Calculated properties

According to r2SCAN+rVV10, a surface Ti atom (bonded to F and 5 O; 1.8 Å below the surface's top heavy atom; one of 6 alike) of fluorinated rutile TiO2(110), with 5.2 terminal F and 5.2 bridging F per nm² (remark: one of several forms of this termination; the surface is metastable, as it has a lower form) has a r(Ti-F) of 1.76 Å, a shortest Ti-O bond distance of 1.93 Å and a Ti-O bond length (max) of 2.08 Å.